Ag<sub>3</sub>BSe<sub>3</sub> [R-3c, no. 167]; SevenNet-0 (machine-learned potential) (remark: doubtful: it relaxed to a cell whose proportions differ from the given one's by over 8%); E<sub>f</sub>: -0.1 eV per atom
ordered W<sub>0.5</sub>Mo<sub>0.5</sub>S<sub>2</sub>, sheet, biaxially strained in plane by -2%; GFN1-xTB (tight binding); strain energy: 9.597 meV/atom; average in-plane stress (tensile positive): -2.648 N/m
ordered Ga<sub>1.5</sub>Al<sub>0.5</sub>O<sub>3</sub> [R32, no. 155], R32 ordering, 50% unlike pairs; PBEsol; E<sub>f</sub>: -2.2 eV per atom
TiSi<sub>2</sub>O<sub>6</sub> [C222, no. 21], lattice fixed to that of SnSi<sub>2</sub>O<sub>6</sub>; GLLB-SC; theoretical band gap: 6.6 eV
CdZrCSe [P3m1, no. 156], +2% [0001] uniaxial strain; PBE; volume per atom: 23 Å³ per atom
CdCl<sub>2</sub>, sheet; MACE-MPA-0+D3(BJ) (machine-learned potential); mean in-plane stiffness (2D Young's modulus): 22.39 N/m
η-AuSn<sub>4</sub> [Ccce, no. 68]; PBE; E<sub>f</sub>: -0.1 eV per atom [measured: AuSn4 (η, PtSn4 type, Aea2): formation enthalpy -0.0819 eV/atom]
2H-SiC [P63mc], +0.75% biaxial strain in the (0001) plane; PET-OMat-S (machine-learned potential); strain energy: 2.111 meV/atom; mean in-plane stress σ<sub>∥</sub> (positive = tensile): 4.231 GPa
rock-salt LiCl, 1.5 GPa; r2SCAN (remark: doubtful); m<sub>e</sub>*: 0.43 m_e
Ge<sub>2</sub>SiC [P-4m2, no. 115], biaxially strained by +2% in the (100) plane; PET-MAD-S 1.6 (machine-learned potential); strain energy: 9.326 meV/atom; mean in-plane stress σ<sub>∥</sub> (positive = tensile): 4.436 GPa
LaVO<sub>3</sub> [Pm-3m, no. 221], lattice fixed to that of NdVO<sub>3</sub>; LDA; theoretical band gap: 0.0 eV [measured: unstrained LaVO3 (perovskite, Pnma): optical gap 1.0 eV (approximate value)]
CoPtNi<sub>2</sub> [Pmm2, no. 25]; PBE; theoretical band gap: 0.0 eV
Li<sub>4</sub>Ag<sub>3</sub>VO<sub>6</sub> [R3, no. 146]; PBE+U; cell length a: 6.462 Å; lattice parameter c: 14.51 Å
Tl3AsSe3 [R3m]; PBE (remark: without LO-TO splitting); top zone-centre optical mode: 231 cm⁻¹
ordered MoS<sub>0.75</sub>Se<sub>1.25</sub> [Pm, no. 6], -1% [100] uniaxial strain; PBE+D3(BJ); volume per atom: 19 Å³ per atom
InSb<sub>3</sub>Te<sub>6</sub> [R3m, no. 160]; MACE-MPA-0 (machine-learned potential) (remark: doubtful: it includes the strain energy of another functional's geometry); E<sub>f</sub>: -0.2 eV per atom
Ag<sub>6</sub>InSi [P4/mmm, no. 123], +1.5% biaxial strain in (001), no Poisson relaxation; r2SCAN; average nearest-neighbor distance ⟨d<sub>NN</sub>⟩: 2.894 Å; shortest In–neighbor distance in the first coordination shell: 2.963 Å; maximum first-shell bond length around indium: 3.000 Å
Sb<sub>2</sub>O<sub>3</sub> [P-3m1, no. 164], 3 GPa; PBE0@PBE; theoretical band gap: 1.8 eV [measured: Sb2O3 (phase not stated) at ambient pressure: band gap 4.2 eV]
La2Mn2In [P4/mbm]; PBE; cell length a: 7.596 Å; lattice parameter c: 4.305 Å
ordered MnS<sub>0.5</sub>Se<sub>0.5</sub> [P-6m2, no. 187], under uniaxial strain of +2% in the [1-100] direction, other dimensions fixed; PBE (remark: doubtful); density of states within about 0.2 eV of the Fermi energy: 0.170 states/eV per atom; mean Fermi velocity ⟨v<sub>F</sub>⟩: 2.918 10⁵ m/s
CdZn3Te4 [Pm]; PET-OMat-S (machine-learned potential); volume per atom: 31 Å³ per atom
Ca<sub>2</sub>NF [P-3m1, no. 164]; LDA; bulk elastic modulus: 77 GPa
PdPtSi<sub>2</sub> [Pmn2<sub>1</sub>, no. 31]; PET-OMAD-S (machine-learned potential); volume per atom: 15 Å³ per atom
cubic SnTiO3 [Pm-3m]; PBE+U; volume per atom: 12 Å³ per atom